DFT results

| Crystal | Space group | Method | Band gap pressure coefficient [meV/GPa] | Calculated band gap volume deformation potential [eV] | Calculated logarithmic volume derivative of the minimum direct bandgap [eV] | Bulk modulus B [GPa] |
|---|---|---|---|---|---|---|
| C2H7NO3S | P21/c | r²SCAN+rVV10 | 209 | -4.25 | -4.45 | 20.4 |
| AlBrCl4Sn | C2/m | r²SCAN+rVV10 | 11.6 | -0.13 | -0.24 | 11.6 |